DFT results

Q: What does HSE06 hybrid DFT give for AgAuLa₆O₁₂ [C2/m]?
A: The shortest distance from Ag to its first shell of neighbours is 1.991 Å and the longest distance from Ag to its first shell of neighbours is 1.991 Å.

Task: estimate the HSE06 hybrid DFT result for AgAlO₈Se₂ [C2/m].
Answer: shortest distance from Ag to its first shell of neighbours 2.322 Å and longest distance from Ag to its first shell of neighbours 2.322 Å

Q: What does r2SCAN meta-GGA give for AgNi₂S₄ [P2/m]?
A: The shortest distance from Ag to its first shell of neighbours is 2.469 Å and the longest distance from Ag to its first shell of neighbours is 2.556 Å.

Q: What does r2SCAN meta-GGA give for Ba2MgAgAl4 [C2/m] (remark: doubtful: the k-mesh, or the interpolation on it, may be too coarse)?
A: The shortest distance from Ag to its first shell of neighbours is 2.651 Å and the longest distance from Ag to its first shell of neighbours is 2.668 Å.

Task: estimate the r2SCAN meta-GGA result for Ag₂Se₂SiTe₂Zn [C2].
Answer: shortest distance from Ag to its first shell of neighbours 2.653 Å and longest distance from Ag to its first shell of neighbours 2.765 Å

Task: estimate the r2SCAN meta-GGA result for AgCo₂Ni₅ [P2].
Answer: shortest distance from Ag to its first shell of neighbours 2.547 Å and longest distance from Ag to its first shell of neighbours 2.583 Å

Task: estimate the r2SCAN meta-GGA result for Ag₂BaGeSSe₃ [Cm].
Answer: shortest distance from Ag to its first shell of neighbours 2.605 Å and longest distance from Ag to its first shell of neighbours 2.742 Å

Task: estimate the r2SCAN meta-GGA result for NbAu6Ag [C2/m].
Answer: shortest distance from Ag to its first shell of neighbours 2.897 Å and longest distance from Ag to its first shell of neighbours 2.989 Å

Task: estimate the DFT (PBEsol) result for Ag₆Co₃Cu₆Ru [Pm].
Answer: shortest distance from Ag to its first shell of neighbours 2.657 Å and longest distance from Ag to its first shell of neighbours 2.819 Å